formula & symmetry & theory & remark & result \\
\hline
yttrium platinum silicide (YPt$_2$Si$_2$) & Fmmm & DFT (r2SCAN) & - & plasma energy 5.06 eV; root mean square (RMS) electron velocity on the Fermi surface 6.65 ×10⁵ m/s; resistivity–mean free path product (ρλ) 14.0 ×10⁻¹⁶ Ω m²; ω$_p$,min 3.82 eV; ω$_p$,max 6.04 eV; best-axis ρλ 9.98 ×10⁻¹⁶ Ω m² \\
calcium palladium gold germanide (Ca$_3$Pd$_2$Au$_2$Ge$_4$) & Immm & DFT (r2SCAN) & - & N(E$_F$) 0.48 per eV per atom \\
Y$_2$H$_2$Br$_3$Cl & P3m1 & r2SCAN+rVV10 & - & main component V$_{zz}$ of the EFG tensor at Cl 0.18 ×10²¹ V/m²; quadrupole asymmetry parameter for chlorine 0.00; modulus of the chlorine nuclear quadrupole coupling e²Qq/h 0.355 MHz; max. NQR freq. (Cl) 0.177 MHz \\
CaAg$_2$Ga intermetallic & R$\bar{3}$m & DFT (r2SCAN) & - & spectral extent of optical hyperbolicity 0.00 eV; interband ε$_2$ averaged over 800–2500 nm 32 \\
C$_6$H$_{14}$Ge$_3$N$_2$O$_6$ & P2$_1$2$_1$2 & r2SCAN+rVV10 & - & m*$_e$ (∥ layers) 0.65 m0; electron DOS effective mass 1.3 m0; effective density of states in the conduction band at 300 K 3.8e+19 cm^-3; energy distance from the lowest conduction band to the next 0.21 eV; effective hole mass 9.6 m0; hole mass m$_h$ along the layers 6.5 m0 \\
C$_6$H$_6$BClO$_2$ & P2$_1$/c & r2SCAN+rVV10 & - & modulus of the chlorine nuclear quadrupole coupling e²Qq/h 68.3 MHz; max. NQR freq. (Cl) 34.3 MHz \\
Ag$_2$Zn$_3$ intermetallic & I4/mmm & DFT (r2SCAN) & - & average Bader volume per Ag atom 17.6 Å3; average Bader volume per Zn atom 13.7 Å3 \\
TaMoIr$_6$ intermetallic & P$\bar{6}$m2 & DFT (r2SCAN) & - & density of states at the Fermi energy including spin-orbit interaction 0.44 per eV per atom \\
Pb$_2$TeI$_2$ & P$\bar{3}$m1 & hybrid DFT (HSE06) & - & computed direct band gap 2.00 eV; computed band gap with SOC 1.09 eV; computed lowest direct bandgap including spin-orbit interaction 1.09 eV \\
La$_6$C$_2$NSe$_3$ & C2/m & DFT (r2SCAN) & - & volume 24.2 A^3/atom \\
CaLa2BiN & P4/mmm & r2SCAN+rVV10 & - & volume 25.5 A^3/atom \\
cesium samarium zirconium sulfide (Cs$_3$Sm$_3$ZrS$_8$) & R$\bar{3}$m & hybrid DFT (HSE06) & 4f levels left out & computed E$_g$ 2.65 eV \\
BaGa$_2$Bi$_2$ intermetallic & I4/mmm & r2SCAN+rVV10 & - & Im ε$_{inter}$ at ħω = 0.5 eV 18; Im ε$_{inter}$ at ħω = 0.75 eV 24; Im ε$_{inter}$ at ħω = 1 eV 23; Im ε$_{inter}$ at ħω = 1.25 eV 20; Im ε$_{inter}$ at ħω = 1.5 eV 10; Im ε$_{inter}$ at ħω = 2 eV 15 \\
CaMg$_2$Ag intermetallic & Cmcm & DFT (r2SCAN) & - & Ca 3d contribution to N(E$_F$) in states per eV per Ca atom 0.66; Ag 4d contribution to N(E$_F$) in states per eV per Ag atom 0.026 \\
Hf$_2$Au$_6$Zn intermetallic & C2/m & DFT (r2SCAN) & - & Hf 5d contribution to N(E$_F$) in states per eV per Hf atom 0.75; Au 5d contribution to N(E$_F$) in states per eV per Au atom 0.056; Zn 3d contribution to N(E$_F$) in states per eV per Zn atom 0.007 \\
Sc$_5$MgPd$_6$ intermetallic & Immm & DFT (r2SCAN) & - & bulk resistivity times mean free path along the axis where the product is largest 13.2 ×10⁻¹⁶ Ω m² \\
YMg$_4$Pd$_2$ intermetallic & P4$_2$/mnm & DFT (r2SCAN) & - & main component V$_{zz}$ of the EFG tensor at Y 8.99 ×10²¹ V/m²; quadrupole asymmetry parameter for yttrium 0.08; main component V$_{zz}$ of the EFG tensor at Mg -1.23 ×10²¹ V/m²; quadrupole asymmetry parameter for magnesium 0.47; modulus of the magnesium nuclear quadrupole coupling e²Qq/h 5.94 MHz; max. NQR freq. (Mg) 1.71 MHz \\
Li2ScPuS4 & P2/m & DFT (r2SCAN) & - & size of the spin moment per plutonium atom with spin-orbit interaction included 4.46 μ_B; total spin moment M$_{spin}$ with spin–orbit coupling (SOC) 4.84 μB per formula unit \\
ordered CaNi$_2$As$_{0.5}$P$_{1.5}$ & P$\bar{4}$m2 & DFT (r2SCAN) & - & N(E$_F$) 0.56 per eV per atom \\
La3Cu2Zn3 & Cmcm & DFT (r2SCAN) & - & spectral extent of optical hyperbolicity 0.00 eV; interband ε$_2$ averaged over 800–2500 nm 51 \\
lithium magnesium titanium oxide (Li$_2$MgTi$_9$O$_{20}$) & Pm & DFT (r2SCAN) & - & mean Bader charge on lithium atoms 0.91 e; mean Bader charge on magnesium atoms 1.77 e; mean Bader charge on titanium atoms 2.34 e; mean Bader charge on oxygen atoms -1.23 e \\
lithium neodymium gadolinium fluoride (Li$_2$NdGdF$_8$) & I$\bar{4}$ & r2SCAN shifted to the HSE06 gap & - & n$_o$(589 nm) 1.47; refractive index for 589 nm light polarised parallel to the c-axis 1.49 \\
MnPbH$_2$Cl$_8$ & C2/m & hybrid DFT (HSE06) & - & computed direct band gap 1.80 eV; computed band gap with SOC 1.77 eV \\
Ra$_2$NH & P$\bar{3}$m1 & r2SCAN+rVV10 & - & electron effective mass m* 0.26 m0 \\
zirconium titanium germanide (ZrTi$_2$Ge) & Cmcm & DFT (r2SCAN) & - & per-atom electron population of the occupied Ge(4p) states 3.3; Ge 4p-band center vs. E$_F$ (occupied states) -2.79 eV \\
YCaSbO & P4/nmm & hybrid DFT (HSE06) & - & computed band gap with SOC 0.00 eV \\
CoNiPt$_4$ intermetallic & P4/mmm & DFT (r2SCAN) & - & net spin moment 0.76 μB per atom \\
cerium cadmium phosphide (CeCd$_3$P$_3$) & P6$_3$/mmc & DFT (r2SCAN) & - & formation enthalpy -0.65 eV atom⁻¹ \\
TaNb2VSe8 & R3m & r2SCAN+rVV10 & - & Ta 5d contribution to N(E$_F$) in states per eV per Ta atom 0.97; Nb 4d contribution to N(E$_F$) in states per eV per Nb atom 0.82; V 3d contribution to N(E$_F$) in states per eV per V atom 0.29; Se 4p contribution to N(E$_F$) in states per eV per Se atom 0.097 \\
magnesium osmium hydride (Mg$_2$OsH$_4$) & Cmcm & DFT (r2SCAN) & - & SOC-corrected cohesive energy 3.29 eV atom⁻¹ \\
La$_4$B$_4$Br$_5$ & C2/m & r2SCAN+rVV10 & - & bulk modulus B 28 GPa \\
LaAgMo2O8 & I-4 & DFT (r2SCAN) & - & elastic constant C$_{11}$ 127 GPa; elastic constant C$_{12}$ 71.0 GPa; elastic constant C$_{13}$ 56.9 GPa; elastic constant C$_{33}$ 115 GPa; elastic constant C$_{44}$ 22.9 GPa; elastic constant C$_{66}$ 38.3 GPa \\